## vysotskite (PdS) (P42/m)
r2SCAN+rVV10 results
Wulff shape elongation: 1.16
equilibrium morphology flatness: 1
Wulff area ratio A_{hkl}/A_total for the dominant form: 28 %
surface energy weighted by Wulff facet area fractions: 1.15 J m⁻²
nanoparticle formation energy (size 5 nm): -0.315 eV atom⁻¹
Wulff shape sphericity Ψ: 0.96

## Sc2AsS (P63/mmc)
r2SCAN meta-GGA results
E_form: -1.84 eV atom⁻¹

## SrCaMgP2 (Cmc21)
HSE06 hybrid DFT results
calculated minimum vertical gap between the valence and conduction bands: 2.04 eV
calculated band gap with SOC: 1.76 eV

## (0 0 1)-oriented MgSnAsP surface (I212121)
the study of adsorption in HSE06+D4 (starting from r2SCAN's structures) results
energy of adsorption of CO from the D4-corrected HSE06 hybrid functional: -0.50 eV

## In7ZrV8O32 (C2/m)
DFT (PBEsol) results
volume: 13.6 Å³ per atom

## Zn2GaAsN4 (I-4)
a search for surface states (r2SCAN) results
calculated band gap narrowing due to unoccupied surface states: 0.36 eV
calculated extent of occupied surface states into the band gap: 1.10 eV
calculated part of the energy gap Eg taken up by surface states: 1.46 eV

## ScNi (Pm-3m)
RPA on RPBE's orbitals, for r2SCAN+rVV10's lowest face results
E_surf (RPA): 1.60 J m⁻²

## MnNi3Ga (C2/c), face: (1 5 -1)
r2SCAN meta-GGA results
surface energy weighted by Wulff facet area fractions: 1.92 J m⁻²
equilibrium morphology flatness: 1.01
Wulff shape elongation: 1.073
Wulff shape sphericity Ψ: 0.94
nanoparticle formation energy (size 5 nm): -0.101 eV atom⁻¹

## KLaSi(CN2)4 (P21212)
derived from HSE06, and from the study of self-trapping (r2SCAN+rVV10, with the carrier's self-interaction removed), with any spin-orbit correction results
calculated energy gap, corrected for any spin-orbit coupling, minus the depth of the self-trapped hole (STH) state measured from the VBM: 4.02 eV

## (1 0 -1)-oriented CaAs2P surface (P-1)
r2SCAN+rVV10 results
surface energy γ: 0.74 J m⁻²

## W15FeB16 (C2)
r2SCAN meta-GGA results
total magnetic moment per atom: 0.00 μB/atom

## BaCu4S4 (I4/m)
r2SCAN meta-GGA results
theoretical density: 5.09 g cm⁻³
formation energy ΔEcp relative to the most competing phases: 14 meV/atom
cohesive energy of the solid: 4.03 eV atom⁻¹
N(EF): 0.53 per eV per atom

## Sr2Ag6In (Cmcm)
r2SCAN meta-GGA results
bulk modulus B0: 58 GPa

## La2MgVO6 (R-3)
r2SCAN meta-GGA results
theoretical density: 6.27 g cm⁻³
formation energy ΔEcp relative to the most competing phases: -16 meV/atom
cohesive energy of the solid: 6.47 eV atom⁻¹

## ordered Cd0.2Zn0.8S (Cmc21)
DD-r2SCANH with spin-orbit coupling results
Eg^dir − Eg (DD-r2SCANH): 0.00 eV

## Li4Mn3Cl10 (Cm)
r2SCAN+U+rVV10 results
calculated energy band gap: 3.75 eV